Q: What does DFT (PBEsol) give for TaAlB4 (tantalum aluminum boride) in P6/mmm?
A: The volume is 8.8 Å³/atom.

Task: estimate the r2SCAN meta-GGA result for ullmannite-type PdSbS in P213.
Answer: energy of the cheapest swap of two unlike atoms 2.44 eV

Task: estimate the vdW-DF-cx result for BiGeTe3 in R-3.
Answer: formation energy -0.13 eV/atom

Q: What does r2SCAN meta-GGA give for LaSeS in P2_1/c?
A: The density is 5.62 g/cm³, the energy above competing phases is -15 meV/atom and the cohesive energy is 5.24 eV/atom.

Task: estimate the r²SCAN+rVV10 result for a (10-1) slab of Cu2HgSnTe3Se in Cm.
Answer: surface energy 0.47 J/m2

Task: estimate the r2SCAN meta-GGA result for a (20-1) slab of Y2MnSi2 (yttrium manganese silicide) in C2/m.
Answer: adsorption energy of H by r2SCAN -0.49 eV, adsorption energy of N by r2SCAN -1.47 eV and adsorption energy of H less that of N by r2SCAN 0.98 eV

Q: What does r2SCAN meta-GGA give for a (211) slab of bismuth ruthenate pyrochlore?
A: The surface energy is 1.03 J/m2.

Task: estimate the a search for hops corrected in HSE06 (with a learned potential, which alone relaxed some or all structures) result for ZrNbO4 (zirconium niobium oxide) in C2/m (remark: here with no correction for the supercell's size).
Answer: migration barrier for O by vacancies along the easiest path, by HSE06 1.35 eV

Q: What does r2SCAN meta-GGA give for the (110) surface of LiLa20Ag3S32 in I-4?
A: The surface energy is 0.61 J/m2.

Q: What does r2SCAN meta-GGA give for a neutral O vacancy in Ni3In2O8 in C2/m (O-rich)?
A: The formation energy is 1.89 eV.

Q: What does r²SCAN+rVV10 give for PbSn4Te5 in I4/mmm?
A: The formation energy is -0.32 eV/atom.

Task: estimate the a fit to the RPA's screening (on r²SCAN's bands) result for Li2Tl2SnTe4 in Fmm2.
Answer: inverse range of the screening 1.13 Å⁻¹

Q: What does DFT (PBEsol) give for Hg8Cd7PdO16 (mercury cadmium palladium oxide) in C2/m (remark: the magnetic order is undecided)?
A: The magnetic moment is 0.01 μB/atom.

Task: estimate the r²SCAN+rVV10 result for Sc2BiTe in P-6m2.
Answer: density 6.71 g/cm³, energy above competing phases -17 meV/atom, cohesive energy 4.50 eV/atom and states at Fermi level 0.46 per eV per atom

Task: estimate the r2SCAN meta-GGA result for a (11-23) slab of Mg9Ge5 (magnesium germanide) in P6_3/m (remark: on (11−23), C next to Mg, H to Ge and Mg).
Answer: barrier to splitting adsorbed CH4 in r2SCAN 1.34 eV, barrier to splitting gaseous CH4 in r2SCAN 1.252 eV and transition-state energy for splitting CH4 in r2SCAN 1.25 eV

Task: estimate the r²SCAN+rVV10 result for FeAsSe in P21/c.
Answer: magnetic moment 0.00 μB/atom